Simulation summary

We ran r²SCAN on the (100) face of CaZn2Sn2 (space group I4/mmm) (6.7 Å film) and found that its E_surf is 0.6 J/m2. When the (010) surface of In3Al2As4Sb (space group Imm2) (6.4 Å film) is calculated with PBEsol, the E_surf is 0.7 J/m2. When the (100) face of MgZrRh (space group Pnma) (11.1 Å film) is calculated with PBEsol, the E_surf is 1.9 J/m2. When the (100) face of V3Ga2 (space group P4/mbm) (13.0 Å film) is calculated with BEEF-vdW (remark: doubtful: it includes the strain energy of another functional's geometry), the E_surf is 2.2 J/m2. We ran r²SCAN on the (111) surface of VRu3 (space group Pm-3m) (13.0 Å film) and found that its E_surf is 2.3 J/m2. When the (0001) face of Sc4Ir2Rh (space group R-3m) (21.9 Å film) is calculated with optB88-vdW (remark: doubtful: it includes the strain energy of another functional's geometry), the E_surf is 1.4 J/m2. We ran PET-OMAD-S (machine-learned potential) on the (010) surface of Pt3SSe3Te2 (space group Cm) (3.9 Å film) and found that its E_surf is 0.5 J/m2. When the (010) surface of Pd2Se3 (space group Pbcn) (9.8 Å film) is calculated with PET-OMAD-S (machine-learned potential), the E_surf is 0.7 J/m2. When the (101) face of CaWO4 (space group I41/a) (4.7 Å film) is calculated with PBEsol, the E_surf is 0.5 J/m2. We ran PET-OMat-S (machine-learned potential) on the (10-10) face of UAu2 (space group P6/mmm) (12.4 Å film) (remark: not the ground state) and found that its E_surf is 1.3 J/m2. When the (100) face of ZrTiN (space group Pmn21) (4.7 Å film) is calculated with MACE-MPA-0 (machine-learned potential), the E_surf is 2.1 J/m2. When the (101) face of Ti5AlSb2 (space group I4/mcm) (11.5 Å film) is calculated with vdW-DF-cx (remark: doubtful: it includes the strain energy of another functional's geometry), the E_surf is 1.9 J/m2.